First-principles data

compound & symmetry & system & functional & remark & substitution energy [eV] \\
\hline
Al2 As4 Ga3 P1 & P1 & Ge_{As} (site 4 of 4), 1 out of 12 & MACE-MPA-0 (machine-learned potential) & - & 0.97 \\
L12 Ni₃Fe & Pm3̄m & Ge_{Ni}, 1 out of 24 & PET-OMat-S (machine-learned potential) & - & -0.15 \\
O2 Sc4 Sn3 Y2 & I4/mmm & As_{Sn} (8-fold site), 1 out of 9 & LDA & doubtful: it includes the strain energy of another functional's geometry & -1.37 \\
P1 Pt1 Y1 & P6̄m2 & Hf_{Y}, 1 out of 12 & GGA-PBEsol & - & 1.06 \\